First-principles data

Within DFT-r2SCAN, Ti in P6₃/mmc (under uniaxial tension along [0001], all other stress components relaxed) (remark: in r2SCAN the structure is unstable, or nearly so, even before it's strained) is found to have an energy relative to the unstrained structure at 30% tensile strain of 441.4 meV/atom, an energy relative to the unstrained structure at 32.5% tensile strain of 496.3 meV/atom, an energy relative to the unstrained structure at 35% tensile strain of 552.9 meV/atom, an energy relative to the unstrained structure at 37.5% tensile strain of 610.7 meV/atom, an energy relative to the unstrained structure at 40% tensile strain of 669.2 meV/atom and an energy relative to the unstrained structure at 42.5% tensile strain of 728.0 meV/atom. Within RPBE//rev-vdW-DF2, an adlayer of CHC on Ni/Si-terminated NiSi(111) (1.16 nm² cell) (remark: not checked against measurements; the surface itself rearranges; at best metastable in rev-vdW-DF2) is found to have an average formation energy per adsorbate at a coverage of 8.6 nm⁻², relative to gas-phase CH₄ and H₂ of 4.16 eV.